Calculated properties

Ti3Ta5C4 (space group R3m) by r²SCAN (remark: the magnetic order is undecided) -> largest atomic moment 0.12 μB, magnetisation 0.00 T, size of the spin polarisation at Fermi level 0.00 %, lead of parallel spins over the best other order -1 meV per magnetic atom
ZrCoSi (space group Pnma) by r²SCAN (remark: the magnetic order is undecided) -> largest atomic moment 0.84 μB, magnetisation 0.21 T, size of the spin polarisation at Fermi level 15 %, lead of parallel spins over the best other order 1 meV per magnetic atom
Fe6Si2N (space group I4/mmm) by r²SCAN -> largest atomic moment 2.42 μB, magnetisation 0.00 T, size of the spin polarisation at Fermi level 0.00 %, lead of parallel spins over the best other order -60 meV per magnetic atom
Pa2SnO2 (space group I4/mmm) by r²SCAN -> largest atomic moment 0.71 μB, magnetisation 0.24 T, size of the spin polarisation at Fermi level 94 %, lead of parallel spins over the best other order 26 meV per magnetic atom